Simulation summary

crystal & system & functional & remark & binding energy to the surface (negative if bound) [eV] \\
\hline
HfCp2Me2 adsorbed on α-cristobalite SiO2(101) with 4.9 single silanols per nm² & molecularly adsorbed at 0.61 per nm² & r2SCAN+rVV10 & this method missed its lab check & -0.86 \\